| formula | case | method | remark | gain of s electrons in the atom's sphere (relative to the same atom without the defect) |
|---|---|---|---|---|
| amorphous GaZnO_x (Ga/Zn = 5/1) | Ga atom (with a share of the trapped electrons; neighbours O at 1.85, 1.89 and 1.92 Å; nearest metal Ga at 2.49 Å; 1.52 Å from the defect) at an O vacancy (charge 0; the missing O was bonded to 3 Ga; nearest metals Ga at 1.5 Å, Ga at 1.5 Å, Ga at 2.0 Å, Ga at 3.2 Å and Zn at 3.3 Å) | r2SCAN meta-GGA | a learned potential made the glass | 0.10 |